Computed values

According to r2SCAN+rVV10 on rev-vdW-DF2 geometries, one Y atom on free-standing pristine monolayer 1H-NbS2 (remark: this method missed its lab check; noisy, as this method makes the sheet falsely magnetic) has a binding energy (at its deepest site, against the free atom, positive if bound) of 7.02 eV and an energy relative to the free atom (at the transition state for passing through) of -2.16 eV.